Simulation summary

HSE06 on r2SCAN+rVV10 geometries predicts that monoclinic (P21/c) HfO2 (clamped to the polar phase's (001) plane at -3% biaxial strain, in its own lowest orientation) (remark: not checked against measurements) has an energy of the highest filled state with respect to the polar Pca2_1 film's, with the anions as the alignment reference of -0.12 eV and a conduction-band-minimum shift from the polar Pca21 film's value, anion-aligned of -0.45 eV.
r²SCAN gives an O atom (bonded to 3 In and 1 Ga; 2.09 Å from the defect) at interstitial H (charge -1; as a hydroxyl; nearest metals In at 2.4 Å, In at 2.5 Å, In at 2.6 Å, Ga at 2.8 Å and In at 3.1 Å) in non-crystalline In-Ga oxide of metal composition In:Ga = 2:1 (remark: not checked against measurements; a learned potential made the glass; the structure isn't a minimum in HSE06; it may ionize in a larger cell; metals trap two of the electrons, and in HSE06 such forms are almost never as stable as charge +1; without the cell's charged background, about 0.2 eV higher per unit of positive charge; with the core hole its sign may differ) an O 1s binding energy shift without final-state effects, relative to the O average in the defect-free film of -0.32 eV and a ΔEB(O 1s, initial state) with respect to the same site in the defect-free cell of -0.31 eV.
rev-vdW-DF2 predicts that an ordered monolayer of the phosphonic acid C18H39O3P (R-PO(OH)2 → RPO3H* + ½ H2, R = octadecyl) on pristine Ag(111) (molecular coverage 4.63 nm⁻², 1 per periodic cell) (remark: this kind of calculation missed its lab check; such tilts were far too large) has an off-normal tilt of the molecular chains of 38 deg.
harmonic transition-state theory on optB88-vdW//rev-vdW-DF2 predicts that the reaction Rh(CH3C(O)CC(CH3)O)(acac)2* → Rh(acac)2* + CH3C(O)CC(CH3)O* on Al/Rh-terminated RhAl(110) (acac: acetylacetonate) (remark: the same calculation in rev-vdW-DF2 missed its lab check on barriers; the barrier may be too low, as DFT didn't follow the whole path; the barrier may be far too high, as the path may not begin at the reactant's lowest pose; the saddle is mainly another motion than the bond's breaking) has a log10 of the reverse rate constant in s⁻¹ at 300 °C, per site at unit coverages of 6.6.
scalar-relativistic r2SCAN gives an isolated pair of neutral Rb and Lu atoms (lowest electronic state found) an energy separation of the two lowest-lying electronic configurations found at an internuclear distance of 3 Å of 0.38 eV and an energy separation of the two lowest-lying electronic configurations found at an internuclear distance of 3.25 Å of 0.18 eV.
rev-vdW-DF2 gives cyclo[C(CH3)CH2CH2CH2CH]* + * → cyclo[C(CH3)CH2CH2CHCH]* + H* over Pt(111) (remark: this method missed its lab check) an energy barrier for the surface reaction from the adsorbed initial state of 0.67 eV and a transition-state energy relative to the gas-phase reactant of -0.91 eV.
HSE06 on r2SCAN+rVV10 geometries predicts that La-substituted Al0.75Sc0.25N in the zinc blende structure, with a La cation site fraction of 16.7% (relaxed lattice parameters and positions (zero stress), one Al28Sc12La8N48 SQS, no configurational averaging) (remark: not checked against measurements) has a VBM relative to wurtzite, aligned at the anions of -0.15 eV and a ΔEc relative to wurtzite (anion-aligned) of -0.14 eV.
r2SCAN + one-dimensional multiphonon theory with HSE06 coupling predicts that Ir substituting for Al (Ir(Al)) in α-Al2O3 (μ_tot(q = +2) = 2 μB, μ_tot(q = +1) = 1 μB) (remark: such values missed their lab check badly, and real capture can be far faster) has a σp (direct multiphonon, 300 K, q = +1) of 1.4e-19 cm².
transition-state theory on optB88-vdW//r2SCAN+rVV10 predicts that the reaction MoCl5 → MoCl4* + Cl* (opening one of the surface's Si-O bonds) on dried amorphous SiO2, with strained, exposed Si and 1.4 free OH per nm² (1.45 nm² cell, gas at 10 Pa) (remark: r2SCAN+rVV10 missed its lab check on sticking probabilities; an upper limit; no saddle was found; one patch of a glass that a learned potential made; the slab has a lower form) has a decadic logarithm of the reaction probability per incident molecule at 250 °C of 0.0.
LAK on r2SCAN geometries predicts that an O atom (bonded to 1 In and 2 Ga; 3.16 Å from the defect) at an O vacancy (charge +2; the missing O was bonded to 1 In, 1 Ga and 1 Zn; nearest metals In at 2.2 Å, Ga at 2.5 Å, Zn at 2.7 Å, Zn at 3.0 Å and Ga at 3.8 Å) in amorphous multicomponent oxide with In, Ga and Zn cations in a mole ratio of 1:3:2 (remark: such values missed their lab check; a learned potential made the glass; includes a lasting rearrangement of the glass) has a ¹⁷O C_Q of 5.16 MHz.
rev-vdW-DF2 predicts that the reaction Ru(EtCp)2* → Ru(EtCp)* + (EtCp)* on Ru(0001) precovered with 10.1 H per nm² (slab cell with a surface area of 1.59 nm²) (remark: this method missed its lab check on clean surfaces' barriers; the search may have missed a lower arrangement of the layer; the clean surface's value is doubtful; DFT didn't follow the whole path) has a change in transition-state energy from the clean surface, with both energies relative to the gas of 0.04 eV.
scalar-relativistic r2SCAN gives an isolated pair of neutral Ge and Se atoms (lowest electronic state found, relative to the separate atoms) (remark: not checked against measurements) a two-body interaction energy at 0.25 Å separation of 11011.1 eV, a two-body interaction energy at 0.3 Å separation of 7175.1 eV, a two-body interaction energy at 0.35 Å separation of 4754.8 eV, a two-body interaction energy at 0.4 Å separation of 3305.2 eV, a two-body interaction energy at 0.45 Å separation of 2371.3 eV and a two-body interaction energy at 0.5 Å separation of 1724.3 eV.
r2SCAN+rVV10 gives the reaction AsH* → As* + H* (decomposition of an adsorbed fragment; the group's H moves to a surface Ge atom that is two bonds from its site) bridging the two atoms of one dimer (Ge and Ge) on otherwise clean Si(001)-2×1, with its top layer of Ge (A_cell = 2.36 nm²) a μz(TS) − μz(initial surface) per cell with z pointing out of the surface of -0.11 e Å, a q_Hirshfeld(reacting Ge) at the TS of 0.01 e, a q_Hirshfeld(reacting As) at the TS of -0.04 e, a q_Hirshfeld(reacting H) at the TS of -0.06 e and a change in the cell's outward dipole (with the products adsorbed, from the surface before the step) of -0.09 e Å.
BEEF-vdW on rescaled rev-vdW-DF2 geometries gives oxygen diffusion from below toward the Cu(110) surface (1.8 × 10¹⁴ O atoms/cm², migration from the most favorable site 2.15–4.3 Å deep to the most favorable one no deeper than 2.15 Å) an overall energy barrier without zero-point correction of 0.35 eV.
r²SCAN predicts that an In atom (bonded to 5 O; 2.68 Å from the defect) at an O vacancy (charge +2; the missing O was bonded to 3 In and 1 Zn; nearest metals Zn at 1.9 Å, In at 2.3 Å, In at 2.6 Å, In at 2.7 Å and In at 3.2 Å) in non-crystalline In-Zn oxide of metal composition In:Zn = 2:1 (remark: such values missed their lab check, which had only other elements; a learned potential made the glass) has a ¹¹⁵In C_Q of 270 MHz and a quadrupolar asymmetry of 0.49.
r2SCAN+rVV10 predicts that RuCp2 adsorbed on bare θ-TaN(0001), ending in Ta (undissociated, 1.12 molecules/nm²) (remark: the program warned about an electronic state; partly dissociated, with a bond stretched by over 18%; the surface is metastable, as it has a lower form) has a substrate deformation energy E_def,sub of 0.38 eV, a deformation energy of the adsorbate of 8.44 eV, an adsorbate-slab interaction energy, excluding deformation energies of -13.36 eV and a nonlocal vdW term of the adsorption energy of -1.18 eV.